Crystal & Symmetry & Method & Remark & net magnetization [μB per atom] & lab value \\
\hline
Nb2MoBe2C4 & R-3m & r2SCAN & - & 0.00 & - \\
Re$_{5}$RuB$_{12}$ & P$\bar{6}$2m & r2SCAN & - & 0.00 & - \\
LiAg2SbSeS3 & P21/c & r2SCAN & - & 0.00 & - \\
NaBaCu$_{2}$Sb$_{2}$ & P$\bar{3}$m1 & r2SCAN+rVV10 & - & 0.00 & - \\
Mg$_{2}$PdAgGeSb & I2$_{1}$2$_{1}$2$_{1}$ & r2SCAN+rVV10 & - & 0.00 & - \\
MoNOF7 & Cm & r2SCAN+rVV10 & - & 0.00 & - \\
orpiment (As$_{2}$S$_{3}$) & - & r2SCAN+rVV10 & - & 0.00 & - \\
Ga$_{2}$GeTe$_{4}$ & I4 & r2SCAN+rVV10 & - & 0.00 & - \\
tetragonal InTe & I4/mcm & r2SCAN & - & 0.00 & - \\
Ba$_{2}$BiAlTe$_{2}$Se$_{3}$ & Pnma & r2SCAN & - & 0.00 & - \\
Fe$_{3}$N & I4$_{1}$/amd & r2SCAN & the magnetic order is undecided & 0.00 & Fe3N (P6322): saturation moment per atom 1.51 μB (average per Fe atom) \\
PtIrO2 & R-3m & SCAN & - & 0.00 & - \\
Ta2MoCN2 & P3m1, No. 156 & r2SCAN & - & 0.00 & - \\
Al$_{11}$O$_{15}$N & P1 & HSE06 & - & 0.00 & - \\
MnGe2O6 & P42/mnm & HSE06 & the magnetic order is undecided & 0.00 & - \\
Gd2Si2O7 & C2/m & r2SCAN & - & 0.00 & - \\
Ti4RuOs3 & Im-3m & r2SCAN & - & 0.00 & - \\
ZnInSe$_{2}$ & P3m1 & r2SCAN & - & 0.00 & - \\
W2MoReC4 & Amm2 & PBEsol & - & 0.00 & - \\
Os$_{2}$TaAl & Fm$\bar{3}$m & r2SCAN+rVV10 & - & 0.00 & - \\
ScTiN$_{2}$ & Fd$\bar{3}$m & r2SCAN & - & 0.00 & - \\
TaInAsSe & P3m1 & r2SCAN+rVV10 & - & 0.08 & - \\
Ca$_{3}$LaTi$_{4}$N$_{8}$ & Cmm2 & r2SCAN & - & 0.00 & - \\
PtGa2V2Te7 & P63/mmc & r2SCAN+D4 & - & 0.00 & - \\
ordered Tc$_{2}$Ge$_{0.5}$Si$_{0.5}$ & P4/mmm & PBEsol & - & 0.00 & - \\
ordered GeTe$_{0.5}$Se$_{0.5}$ & R3m & r2SCANh & - & 0.00 & - \\
MgHg$_{5}$S$_{6}$ & C2 & HSE06 & - & 0.00 & - \\
TiV4C4 & C2/m & PBEsol & - & 0.00 & - \\
PtBe & P2$_{1}$3 & r2SCAN & - & 0.00 & - \\
K$_{3}$NaTa$_{4}$O$_{12}$ & Im$\bar{3}$m & r2SCAN & - & 0.00 & - \\
Ca$_{2}$FeH$_{6}$ & Fm$\bar{3}$m & r2SCAN & - & 0.00 & - \\
K4BeP2 & R-3m & r2SCAN & - & 0.00 & - \\